Calculated properties

formula & system & theory & remark & ligand uptake energy (negative = exothermic) [eV] \\
\hline
amorphous SiO2 with 4.1 F per nm² & reaction Si* + F* + HCOOH(g) → Si(HCOO)* + HF(g) at a top Si atom (originally bonded to 3 O and 1 F), 1.45 nm² cell & RPBE//r2SCAN+rVV10 & not checked against measurements; a state may be metastable; one patch of a glass that a learned potential made & 0.74 \\
fluorinated α-Al₂O₃ (0001) surface with an F coverage of 10.2 nm⁻² & reaction Al(CH3)2* + F* + CH4(g) → Al(CH3)3* + HF(g) at a top Al atom (originally bonded to 3 F and 3 O), restructured surface, 1.37 nm² supercell & RPBE//r2SCAN+rVV10 & not checked against measurements; a state may be metastable; the starting site has a lower form; the surface has many rebuilt forms, and lower ones may exist & 2.10 \\
SnF₄(001) facet & reaction Sn* + F* + CH3OH(g) → Sn(OCH3)* + HF(g) at a top Sn atom (originally bonded to 6 F), in-plane supercell area: 1.65 nm2 & RPBE//r2SCAN+rVV10 & not checked against measurements & 0.27 \\
a-HfO₂ surface, F surface density 6.7 nm⁻² & reaction Hf(CH3)2* + F* + Al(CH3)3(g) → Hf(CH3)3* + AlF(CH3)2(g) at a top Hf atom (originally bonded to 5 F and 1 O), in-plane supercell area: 1.19 nm2 & rev-vdW-DF2//r2SCAN+rVV10 & not checked against measurements; a state may be metastable; one patch of a glass that a learned potential made; the surface is metastable, as it has a lower form & 0.55 \\
fluorinated w-ZnO(101̄0) (11.9 F/nm²) & reaction Zn* + TMEDA(g) → Zn(TMEDA)* (TMEDA = tetramethylethylenediamine) at a top Zn atom (originally bonded to 4 F and 1 O), in-plane supercell area: 1.34 nm2 & rev-vdW-DF2//r2SCAN+rVV10 & not checked against measurements; a state may be metastable; the surface is metastable, as it has a lower form & -1.69 \\
AlF₃ (amorphous) & reaction Al(NMe2)2* + F* + Ga(NMe2)3(g) → Al(NMe2)3* + GaF(NMe2)2(g) at a top Al atom (originally bonded to 5 F), in-plane supercell area: 1.39 nm2 & HSE06-D3(BJ)//r2SCAN+rVV10 & not checked against measurements; one site of one small amorphous model & 0.74 \\
MgCl₂(101̄4) facet & reaction Mg(acac)* + Cl* + Hacac(g) → Mg(acac)2* + HCl(g) at a top Mg atom (originally bonded to 5 Cl), in-plane supercell area: 1.56 nm2 & rev-vdW-DF2//r2SCAN+rVV10 & not checked against measurements & -0.20 \\
fluorinated bixbyite In2O3(111), with 3.4 F per nm² & reaction InI* + F* + SiI4(g) → InI2* + SiFI3(g) at a top In atom (originally bonded to 3 O and 3 F), 1.78 nm² cell & RPBE//r2SCAN+rVV10 & not checked against measurements; a state may be metastable & -0.56 \\
β-phase ZrF₄(100) with a single added ZrF₄ unit & reaction ZrCl* + F* + HCl(g) → ZrCl2* + HF(g) at the added Zr atom (originally bonded to 6 F), in-plane supercell area: 1.54 nm2 & RPBE//r2SCAN+rVV10 & not checked against measurements & 0.39 \\
β-phase ZrF₄(100) with a single added ZrF₄ unit & reaction Zr* + F* + Hacac(g) → Zr(acac)* + HF(g) at the added Zr atom (originally bonded to 6 F), in-plane supercell area: 1.54 nm2 & HSE06-D3(BJ)//r2SCAN+rVV10 & not checked against measurements & -0.90 \\
ScF₃(100) (5-fold-coordinated site) & reaction ScI2* + F* + SiI4(g) → ScI3* + SiFI3(g) at a top Sc atom (originally bonded to 5 F), in-plane supercell area: 1.62 nm2 & ωB97M-V//r2SCAN+rVV10 & not checked against measurements; a state may be metastable & 0.68 \\
CaF₂(111) facet & reaction Ca(CH3)* + F* + Al(CH3)3(g) → Ca(CH3)2* + AlF(CH3)2(g) at a top Ca atom (originally bonded to 7 F), in-plane supercell area: 1.52 nm2 & r2SCAN+rVV10 & not checked against measurements & 1.06 \\